Task: estimate the hybrid DFT (HSE06) result for SrAuGe3 (#107).
Answer: bulk modulus B0 72 GPa

Task: estimate the EAM (force field) result for Fe3CoPtNi7 (#47).
Answer: bulk modulus B0 168 GPa

Q: What does DFT-PBEsol give for K2MgGeS4 (#121)?
A: The bulk modulus B0 is 28 GPa.

Task: estimate the MACE-MPA-0 (machine-learned potential) result for Ba2AgAl (#160).
Answer: bulk modulus B0 14 GPa

Q: What does DFT-PBEsol give for Ta4IrMg3 (#47) (remark: doubtful: it relaxed to a cell whose proportions differ from the given one's by over 8%)?
A: The bulk modulus B0 is 143 GPa.

Q: What does DFT-PBEsol give for CsIrS2 (#194)?
A: The bulk modulus B0 is 78 GPa.

Q: What does PET-OMat-S (machine-learned potential) give for HfRuNi4 (#216)?
A: The bulk modulus B0 is 199 GPa.

Task: estimate the MEAM (force field) result for Mn5Co (#38).
Answer: bulk modulus B0 148 GPa